Simulation summary

Task: estimate the r²SCAN+rVV10 result for Hf$_4$Ni$_7$PdSn$_4$ in P$\bar{4}$3m.
Answer: ΔH$_f$ -0.52 eV per atom

Task: estimate the r²SCAN+D3(BJ) result for a Zn-for-Al substitution in NbRu$_3$Al$_2$ in P4/mmm (1 in 8) (remark: doubtful).
Answer: substitution energy 1.57 eV

Task: estimate the r²SCAN result for Pt substituting for Rh (site 4 of 5) in VFeRh14 in P4/mmm (1 in 28).
Answer: D(E) averaged from about 0.4 eV below to about 0.4 eV above E$_F$ 1.077 states/eV per atom, DOS spin polarization near E$_F$ 1.27 %, total spin magnetic moment of the cell 7.582 Bohr magnetons and maximum local spin moment 3.318 Bohr magnetons

Task: estimate the r²SCAN result for an Ag-for-Mg substitution in MgCdZnO$_3$ in C2/m (1 in 6).
Answer: unit-cell parameter a 14.19 Å, b-axis lattice constant 3.073 Å, cell parameter along the c axis 6.223 Å, ⟨d⟩ from the doped site to its 6 NNs 2.339 Å and relative change in mean atomic volume 2.034 %